Q: What does DFT-r2SCAN give for a Zn atom (with a share of the trapped electrons; neighbours O at 1.96, 1.99 and 2.07 Å; nearest metal Ga at 2.55 Å; 1.65 Å from the defect) at an O vacancy (charge 0; the missing O was bonded to 1 Ga and 3 Zn; nearest metals Ga at 1.4 Å, Zn at 1.6 Å, Zn at 2.2 Å, Zn at 2.3 Å and Zn at 3.2 Å) in amorphous Ga-Zn oxide (Ga:Zn = 1:2) (remark: such values missed their lab check; a learned potential made the glass)?
A: The QCC C_Q for Zn-67 is 9.5 MHz and the EFG asymmetry parameter η is 0.45.

Q: What does HSE06 on r2SCAN geometries give for a Zn atom (bonded to 4 O; 2.67 Å from the defect) at an O vacancy (charge +2; the missing O was bonded to 1 In, 1 Ga and 2 Zn; nearest metals Zn at 1.9 Å, Ga at 2.2 Å, In at 2.6 Å, Zn at 2.7 Å and Zn at 3.0 Å) in low-density amorphous InGaZnO4 (4.75 g/cm³) (remark: such values missed their lab check; a learned potential made the glass; includes a lasting rearrangement of the glass)?
A: The QCC C_Q for Zn-67 is -32.7 MHz.

Q: What does DFT-r2SCAN give for a Zn atom (bonded to 4 O at 1.90 to 2.04 Å) in amorphous In-Zn oxide (In:Zn = 1:5) (defect-free, quenched sample 6) (remark: such values missed their lab check; a learned potential made the glass)?
A: The QCC C_Q for Zn-67 is 19.5 MHz and the EFG asymmetry parameter η is 0.70.

Task: estimate the HSE06 on r2SCAN geometries result for a Zn atom (bonded to 4 O; 3.95 Å from the defect) at an O vacancy (charge +2; the missing O was bonded to 1 Ga and 2 Zn; nearest metals Zn at 2.2 Å, Zn at 2.3 Å, Ga at 2.7 Å, Ga at 3.1 Å and Zn at 3.3 Å) in amorphous Ga-Zn-O with Ga:Zn = 1:5 (remark: such values missed their lab check; a learned potential made the glass; includes a lasting rearrangement of the glass).
Answer: QCC C_Q for Zn-67 -27.5 MHz

Task: estimate the LAK on r2SCAN geometries result for a Zn atom (bonded to 5 O; to 4 O without the defect; 3.97 Å from the defect) at an O vacancy (charge 0; the missing O was bonded to 1 In and 3 Zn; nearest metals In at 1.7 Å, Zn at 1.8 Å, Zn at 2.1 Å, Zn at 2.5 Å and In at 3.3 Å) in amorphous In-Zn oxide (In:Zn = 1:3) (remark: such values missed their lab check; a learned potential made the glass; it may ionize in a larger cell; the sign means little, as η is near 1).
Answer: QCC C_Q for Zn-67 19.0 MHz

Q: What does HSE06 on r2SCAN geometries give for a Zn atom (bonded to 4 O at 1.94 to 2.02 Å) in amorphous In-Zn-O with In:Zn = 1:2 (quenched, defect-free, sample ID 6) (remark: such values missed their lab check; a learned potential made the glass; the sign means little, as η is near 1)?
A: The QCC C_Q for Zn-67 is -22.0 MHz.

Q: What does HSE06 on r2SCAN geometries give for a Zn atom (bonded to 5 O; 3.40 Å from the defect) at an O vacancy holding one H (charge -1; as H on metal; the missing O was bonded to 1 Ga and 2 Zn; nearest metals Ga at 1.6 Å, Zn at 1.7 Å, Zn at 2.3 Å, Zn at 3.1 Å and Zn at 3.2 Å) in amorphous phase of In-Ga-Zn-O with 1:1:4 cation stoichiometry (remark: such values missed their lab check; a learned potential made the glass; metals trap two of the electrons, and in HSE06 such forms are almost never as stable as charge +1)?
A: The QCC C_Q for Zn-67 is -20.9 MHz.

Q: What does DFT-r2SCAN give for a Zn atom (bonded to 4 O; 3.53 Å from the defect) (the lower in coupling of 2 such) at an O vacancy (charge 0; the missing O was bonded to 3 In; nearest metals In at 1.9 Å, In at 2.0 Å, In at 2.6 Å, Ga at 2.7 Å and Ga at 3.2 Å) in amorphous phase of In-Ga-Zn-O with 2:1:3 cation stoichiometry (remark: such values missed their lab check; a learned potential made the glass)?
A: The QCC C_Q for Zn-67 is 25.2 MHz and the EFG asymmetry parameter η is 0.63.

Q: What does HSE06 on r2SCAN geometries give for a Zn atom (bonded to 4 O; to 5 O without the defect; 2.25 Å from the defect) at interstitial H (charge -1; as a hydroxyl; nearest metals Zn at 2.2 Å, Zn at 2.4 Å, In at 2.5 Å, Zn at 2.7 Å and In at 2.7 Å) in amorphous phase of In-Ga-Zn-O with 5:1:6 cation stoichiometry (remark: such values missed their lab check; a learned potential made the glass; it may ionize in a larger cell; metals trap two of the electrons, and in HSE06 such forms are almost never as stable as charge +1)?
A: The QCC C_Q for Zn-67 is 21.7 MHz.

Q: What does LAK on r2SCAN geometries give for a Zn atom (with a share of the trapped electrons; neighbours O at 1.98, 2.01 and 2.16 Å; nearest metal Zn at 2.55 Å; 1.67 Å from the defect) at an O vacancy (charge 0; the missing O was bonded to 1 In, 1 Ga and 2 Zn; nearest metals Zn at 1.6 Å, Zn at 1.7 Å, In at 2.2 Å, Ga at 2.4 Å and Zn at 2.8 Å) in amorphous phase of In-Ga-Zn-O with 1:3:6 cation stoichiometry (remark: such values missed their lab check; a learned potential made the glass)?
A: The QCC C_Q for Zn-67 is 21.9 MHz and the EFG asymmetry parameter η is 0.50.

Task: estimate the DFT-r2SCAN result for a Zn atom (bonded to 5 O; 3.37 Å from the defect) at an O vacancy (charge +2; the missing O was bonded to 2 In, 1 Ga and 1 Zn; nearest metals In at 2.3 Å, Zn at 2.5 Å, Ga at 2.8 Å, In at 2.8 Å and Ga at 3.0 Å) in amorphous phase of In-Ga-Zn-O with 1:1:2 cation stoichiometry (remark: such values missed their lab check; a learned potential made the glass; the sign means little, as η is near 1).
Answer: QCC C_Q for Zn-67 16.6 MHz and EFG asymmetry parameter η 0.95

Task: estimate the DFT-r2SCAN result for a Zn atom (bonded to 4 O; 3.66 Å from the defect) at an O vacancy (charge +2; the missing O was bonded to 2 Ga and 1 Zn; nearest metals Zn at 1.6 Å, Ga at 2.2 Å, Ga at 2.6 Å, Zn at 3.2 Å and Ga at 3.3 Å) in amorphous Ga-Zn-O with Ga:Zn = 1:1 (remark: such values missed their lab check; a learned potential made the glass; includes a lasting rearrangement of the glass).
Answer: QCC C_Q for Zn-67 40.1 MHz and EFG asymmetry parameter η 0.62

Task: estimate the DFT-r2SCAN result for a Zn atom (bonded to 4 O; 3.62 Å from the defect) at interstitial H (charge -1; as H on metal; nearest metals In at 1.8 Å, In at 1.9 Å, Zn at 2.9 Å, Zn at 3.0 Å and Zn at 3.2 Å) in amorphous In-Zn oxide (In:Zn = 1:1) (remark: such values missed their lab check; a learned potential made the glass; usually not the lowest form at this charge).
Answer: QCC C_Q for Zn-67 19.4 MHz and EFG asymmetry parameter η 0.20

Task: estimate the HSE06 on r2SCAN geometries result for a Zn atom (bonded to 5 O; 3.73 Å from the defect) at an O vacancy holding one H (charge +1; as H on metal; the missing O was bonded to 1 Ga and 3 Zn; nearest metals Zn at 2.0 Å, Zn at 2.2 Å, Ga at 2.3 Å, Zn at 2.7 Å and Zn at 3.3 Å) in amorphous phase of In-Ga-Zn-O with 2:1:2 cation stoichiometry (remark: such values missed their lab check; a learned potential made the glass).
Answer: QCC C_Q for Zn-67 7.2 MHz